transition-state theory on HSE06-D3(BJ)//r2SCAN+rVV10 run on α-cristobalite SiO2(101) with 4.9 F per nm², etch step (*O)SiF3 + CF3(g) → *O• + SiF3(CF3)(g) (CF3• breaking the last Si-O back bond, from the Si side; once the site has reacted with 2 HF), 1.63 nm² cell (remark: this method missed its lab check on barriers; a lower path may exist; semilocal DFT tends to lower or remove radicals' barriers; the products lie above the transition state) finished: log10(r/s⁻¹) for barrier crossing per vacant site from the gas at 1 Torr and 25 °C = -43.2, log10(r/s⁻¹) for barrier crossing per vacant site from the gas at 1 Torr and 250 °C = -23.9, log10(r/s⁻¹) for barrier crossing per vacant site from the gas at 1 Torr and 600 °C = -13.5
transition-state theory on RPBE//r2SCAN+rVV10 run on hydrogen-terminated 4H-SiC(000-1) with one C-H bond per top-layer C atom, etch step (*Si)3CH + H(g) → (*Si)2CH2 + *Si• (H• breaking the C-Si back bond, from the C side), 0.98 nm² cell (remark: r2SCAN+rVV10 missed its lab check on barriers; a lower path may exist; on the hexagonally stacked one of this polytype's two terraces; semilocal DFT tends to lower or remove radicals' barriers) finished: log10(r/s⁻¹) for barrier crossing per vacant site from the gas at 1 Torr and 25 °C = -13.4, log10(r/s⁻¹) for barrier crossing per vacant site from the gas at 1 Torr and 250 °C = -5.4, log10(r/s⁻¹) for barrier crossing per vacant site from the gas at 1 Torr and 600 °C = -1.2
transition-state theory on r2SCAN+rVV10 run on β-ZrF4(100) with one added ZrF4 unit, ligand transfer F* + HBr → Br* + HF, which hands Br to the added Zr atom (originally bonded to 6 F), 1.54 nm² cell (remark: this method missed its lab check on barriers; the products lie above the transition state) finished: log10(rate/s⁻¹) per free site, from the gas at 1 Torr and 150 °C = 3.9, log10(rate/s⁻¹) per free site, from the gas at 1 Torr and 250 °C = 3.5, log10(rate/s⁻¹) per free site, from the gas at 1 Torr and 350 °C = 3.3, log10 of the unimolecular rate constant in s⁻¹ at 150 °C, adsorbed state to transition state = 9.0, log10 of the unimolecular rate constant in s⁻¹ at 250 °C, adsorbed state to transition state = 9.7, log10 of the unimolecular rate constant in s⁻¹ at 350 °C, adsorbed state to transition state = 10.2
transition-state theory on rev-vdW-DF2//r2SCAN+rVV10 run on F-terminated Si(110) with one F per top-layer Si atom, etch step (*Si)SiF3 + Br(g) → *Si• + SiBrF3(g) (Br• breaking the last Si-Si back bond; once the site has reacted with 2 F2), 1.25 nm² cell (remark: r2SCAN+rVV10 missed its lab check on barriers; a lower path may exist; semilocal DFT tends to lower or remove radicals' barriers; without the halogen atom's spin-orbit coupling) finished: log10(rate/s⁻¹) per free site, from the gas at 1 Torr and 25 °C = 1.7, log10(rate/s⁻¹) per free site, from the gas at 1 Torr and 250 °C = 2.8, log10(rate/s⁻¹) per free site, from the gas at 1 Torr and 600 °C = 3.4
transition-state theory on r2SCAN+rVV10 run on 2×1 reconstruction of the clean Ge(001) surface, reaction Si3H8(g) → Si3H7* + H* (dissociative adsorption) at neighbouring atoms of two dimers in one row (bare Ge and bare Ge), 2.56 nm² cell (remark: this method missed its lab check on barriers) finished: log10(rate/s⁻¹) per free site from the gas at 1 Torr, 300 °C = 1.5, log10(rate/s⁻¹) per free site from the gas at 1 Torr, 400 °C = 1.3, log10(rate/s⁻¹) per free site from the gas at 1 Torr, 500 °C = 1.1, log10 of the rate coefficient in s⁻¹ for crossing the barrier out of the adsorbed state at 300 °C = 8.3, log10 of the rate coefficient in s⁻¹ for crossing the barrier out of the adsorbed state at 400 °C = 9.0, log10 of the rate coefficient in s⁻¹ for crossing the barrier out of the adsorbed state at 500 °C = 9.5
transition-state theory on r2SCAN+rVV10 run on H-terminated diamond(100)-(2×1) with one H per dimer atom, etch step H(g) → H (on its neighbour C), with the surface's C-C parted (the first reaction of H• near the C-C back bond of (*C)2(*CH)CH), 1.01 nm² cell (remark: this method missed its lab check on barriers; another bond may react more easily; semilocal DFT tends to lower or remove radicals' barriers) finished: log10(rate/s⁻¹) per free site, from the gas at 1 Torr and 25 °C = -20.1, log10(rate/s⁻¹) per free site, from the gas at 1 Torr and 250 °C = -9.4, log10(rate/s⁻¹) per free site, from the gas at 1 Torr and 600 °C = -3.8
transition-state theory on r2SCAN+rVV10 run on a-InGaZnO4 (6.9 OH/nm²), reaction OH* + NH3 → NH2* + H2O (surface group's replacement), 1.16 nm² cell (remark: not checked against measurements; a higher saddle may lie on the way; one patch of a glass that a learned potential made; the barrier may be largely the molecule's release from another site; the products lie above the transition state) finished: log10(r/s⁻¹) per free site from the gas at 1 Torr and 200 °C = 3.5, log10(r/s⁻¹) per free site from the gas at 1 Torr and 300 °C = 3.2, log10(r/s⁻¹) per free site from the gas at 1 Torr and 400 °C = 2.9, common logarithm of the rate coefficient in s⁻¹ for reaction from the adsorbed state at T = 100 °C = 1.9, common logarithm of the rate coefficient in s⁻¹ for reaction from the adsorbed state at T = 200 °C = 4.1, common logarithm of the rate coefficient in s⁻¹ for reaction from the adsorbed state at T = 300 °C = 5.5
transition-state theory on HSE06-D3(BJ)//r2SCAN+rVV10 run on bare m-ZrO2(-111) surface, etch step NF3(g) → 2 F (each on 1 Zr) + F (on 2 Zr) + N (on 1 O), which forms NO, with the surface's Zr-O and Zr-O parted, where the NO is held as a cation (NF3 breaking its N-F bond), 1.33 nm² cell (remark: not checked against measurements) finished: log10(rate/s⁻¹) per free site, from the gas at 1 Torr and 25 °C = -3.4, log10(rate/s⁻¹) per free site, from the gas at 1 Torr and 250 °C = -1.3, log10(rate/s⁻¹) per free site, from the gas at 1 Torr and 600 °C = 0.1, log10 of the unimolecular rate constant in s⁻¹ at 25 °C, adsorbed state to transition state = 2.1, log10 of the unimolecular rate constant in s⁻¹ at 250 °C, adsorbed state to transition state = 6.4, log10 of the unimolecular rate constant in s⁻¹ at 600 °C, adsorbed state to transition state = 8.8
transition-state theory on ωB97M-V//r2SCAN+rVV10 run on (010) surface of YF3, ligand transfer F* + Si(CH3)4 → CH3* + SiF(CH3)3, which hands CH3 to a top Y atom (originally bonded to 8 F), 1.66 nm² cell (remark: r2SCAN+rVV10 missed its lab check on barriers) finished: log10(rate/s⁻¹) per free site, from the gas at 1 Torr and 150 °C = -22.1, log10(rate/s⁻¹) per free site, from the gas at 1 Torr and 250 °C = -17.8, log10(rate/s⁻¹) per free site, from the gas at 1 Torr and 350 °C = -14.8, log10 of the unimolecular rate constant in s⁻¹ at 150 °C, adsorbed state to transition state = -15.6, log10 of the unimolecular rate constant in s⁻¹ at 250 °C, adsorbed state to transition state = -10.5, log10 of the unimolecular rate constant in s⁻¹ at 350 °C, adsorbed state to transition state = -7.0
transition-state theory on r2SCAN+rVV10 run on (2×1) Si0.5Ge0.5(100) with one hydrogen atom chemisorbed on each atom of the surface dimers, etch step (*Ge)2(*SiH)Ge• + CCl4(g) → (*Ge)2(*SiH)GeCl + CCl3(g) (the dangling bond taking Cl from CCl4), 1.22 nm² cell (remark: this method missed its lab check on barriers; one random arrangement of the alloy; semilocal DFT tends to lower or remove radicals' barriers) finished: log10(r/s⁻¹) for barrier crossing per vacant site from the gas at 1 Torr and 600 °C = 4.0
transition-state theory on HSE06-D3(BJ)//r2SCAN+rVV10 run on β-Si3N4(0001) surface with 6.0 NH2/nm² and 6.0 NH/nm², reaction N-AlMe(OiPr)* + N2H4 → N-Al(OiPr)(NHNH2)* + CH4 (co-reactant's ligand exchange; following N-H* + AlMe2(OiPr) → N-AlMe(OiPr)* + CH4; the grafted Al is bonded to one N and two NH2 of the surface), 1.50 nm² cell (remark: r2SCAN+rVV10 missed its lab check on barriers; a lower path may exist) finished: log10(r/s⁻¹) per free site from the gas at 1 Torr and 100 °C = -6.6, log10(r/s⁻¹) per free site from the gas at 1 Torr and 200 °C = -4.6, log10(r/s⁻¹) per free site from the gas at 1 Torr and 300 °C = -3.2, log10(r/s⁻¹) per free site from the gas at 1 Torr and 400 °C = -2.2
transition-state theory on rev-vdW-DF2//r2SCAN+rVV10 run on InN (0001) face covered with adsorbed hydrogen, reaction H2O(g) + H* → OH* + H2(g) (exchange with a surface group; the molecule's H atom bonds to the surface group's H atom, and the rest of the molecule stays on the surface) at a surface In atom, H on three top atoms in four, 1.30 nm² cell (remark: not checked against measurements) finished: log10(rate/s⁻¹) per free site from the gas at 1 Torr, 550 °C = 4.8, log10(rate/s⁻¹) per free site from the gas at 1 Torr, 700 °C = 4.6, log10 of the rate coefficient in s⁻¹ for crossing the barrier out of the adsorbed state at 400 °C = 8.8, log10 of the rate coefficient in s⁻¹ for crossing the barrier out of the adsorbed state at 550 °C = 9.6, log10 of the rate coefficient in s⁻¹ for crossing the barrier out of the adsorbed state at 700 °C = 10.1